Simulation summary

Rb₃VO(CO₃)(O₂)₂ (Cm) / r²SCAN shifted to the HSE06 gap / refractive index in the long-wavelength limit: 1.67 / high-frequency dielectric constant: 2.79 / n(589 nm): 1.70 / long-wavelength Δn: 0.031 / birefringence Δn at 589 nm: 0.037 / Abbe's number: 35
Ca₁₂Zn₆In (Im3̄) / r2SCAN / elastic stiffness C11: 48.3 GPa / elastic stiffness C12: 17.0 GPa / elastic stiffness C44: 16.0 GPa
Li₂CrF₆ (P2₁/c) / r²SCAN+U / linear pressure coefficient of Eg: -13.4 meV/GPa / theoretical derivative of the band gap with respect to ln V: 0.77 eV / theoretical change in the smallest direct energy gap per unit volumetric strain: 0.77 eV / volume dependence of the magnetic moment, ∂ln m/∂ln V: 0.09 / modulus of hydrostatic compression: 57.3 GPa
CaMgCu₂ (Pnma) / r2SCAN / Cu–Cu nearest-neighbor distance: 2.48 angstrom / shortest Mg–Cu bond length: 2.68 angstrom / shortest Ca–Cu bond length: 2.96 angstrom